DFT results

cubic Ni12Si3Ta (space group Im-3m, no. 229) / r2SCAN / mass per unit volume: 9.30 g/cm3 / signed distance to the hull of all other phases (positive above): 23 meV atom⁻¹ / E_coh per atom: 5.25 eV per atom / density of states at the Fermi energy: 0.28 per eV per atom
tetragonal SeSi2Te3 (space group I-4, no. 82) / r2SCAN / mass per unit volume: 2.19 g/cm3 / signed distance to the hull of all other phases (positive above): 36 meV atom⁻¹ / E_coh per atom: 3.29 eV per atom
Ta7V7WPoO40 (space group Cm) / r2SCANh / mass per unit volume: 4.85 g/cm3
K3NaNi4Si4O14 (space group P312) / r2SCAN+U / mass per unit volume: 4.12 g/cm3 / signed distance to the hull of all other phases (positive above): 39 meV atom⁻¹
hexagonal IrRe3 (space group P6_3/mmc, no. 194) / r2SCAN / mass per unit volume: 21.51 g/cm3 / signed distance to the hull of all other phases (positive above): -62 meV atom⁻¹ / E_coh per atom: 7.55 eV per atom / density of states at the Fermi energy: 0.77 per eV per atom
rhombohedral Be2O4Ti (space group R-3, no. 148) / r2SCAN / mass per unit volume: 3.15 g/cm3 / signed distance to the hull of all other phases (positive above): 84 meV atom⁻¹ / E_coh per atom: 6.42 eV per atom
CsY3Ga2Te4 (space group P2/m) / r2SCAN+rVV10 / mass per unit volume: 4.84 g/cm3 / signed distance to the hull of all other phases (positive above): 149 meV atom⁻¹ / E_coh per atom: 4.24 eV per atom / density of states at the Fermi energy: 0.27 per eV per atom
orthorhombic SSi3Th2 (space group Cmcm, no. 63) / LDA / mass per unit volume: 7.62 g/cm3 / signed distance to the hull of all other phases (positive above): 76 meV atom⁻¹ / density of states at the Fermi energy: 0.35 per eV per atom